First-principles data

Mg5S2Se2Te [I4mm] by PET-MAD-S 1.6 (machine-learned potential) -> lowest zone-center optical phonon frequency (negative if imaginary) 54.38 cm^-1
CsCl-type AlRu, +1% biaxial strain in the (111) plane, other dimensions held by DFT-PBE -> lowest zone-center optical phonon frequency (negative if imaginary) 293.5 cm^-1
ScTiBi2O6 [Amm2] by MACE-MPA-0 (machine-learned potential) (remark: doubtful: it relaxed to a cell whose proportions differ from the given one's by over 8%) -> lowest zone-center optical phonon frequency (negative if imaginary) -36.57 cm^-1
InPdYO4 [I4mm] by MACE-MPA-0 (machine-learned potential) -> lowest zone-center optical phonon frequency (negative if imaginary) -136.0 cm^-1